1. OsAl, (110)-cut slab, approximately 11 Å thick, with Ir on the outermost Os sites: DFT-PBEsol work function 5.04 eV
2. Y2Rh2Zn (Immm), (100) surface, 10.2 Å film: HISS work function 3.37 eV
3. Sc3BiTe2 (Immm), (001) surface, 18.6 Å film: vdW-DF3-opt2 work function 3.50 eV
4. Ta2Mo (C2/m), (100) surface, 12.0 Å film: DFT-PBEsol work function 4.02 eV
5. NiB (I41/amd), (110) surface, 6.2 Å film: DFT-r2SCAN work function 5.39 eV
6. CaMg₂Cu₂, (010)-cut slab, ~9 Å thick, indexed on the ordered crystal's axes, outermost Mg replaced by Cd: DFT-HSE06 work function 3.33 eV
7. NiSn3 (P63/m), (10-10) surface, 12.2 Å film: HSE03 work function 4.26 eV
8. La₄HfAs₅ (I4), (110) slab, thickness t = 13.3 Å: DFT-r2SCAN work function 2.63 eV
9. BaMnN₃, (100)-cut slab, with a thickness of about 8 Å, orientation given in the ordered crystal's own axes: DFT-HSE06 work function 3.68 eV
10. NaNiO₂ (P2₁/c), (010) slab, thickness t = 4.5 Å: PBEsol+U+SOC work function 4.29 eV
11. YbPt₂B (P6₂22), (112̄0) slab, thickness t = 8.9 Å: DFT-r2SCAN work function 3.89 eV
12. PdAu₆In₂ (C2/m), (010) slab, thickness t = 8.2 Å: DFT-HSE06 work function 4.65 eV
13. MgAg2Cu, (110) film, about 11 Å thick, with Cd for the outermost Ag: DFT-r2SCAN (remark: doubtful) work function 4.22 eV
14. LaPdGeN (P4/nmm), (100) surface, 3.9 Å film: DFT-r2SCAN work function 2.80 eV
15. CaPdAs₂ (Cmcm), (001) slab, thickness t = 6.9 Å: DFT-HSE06 work function 4.28 eV
16. Sc4Pd2NiZn (R-3m), (11-20) surface, 9.2 Å film: HSE03 work function 3.47 eV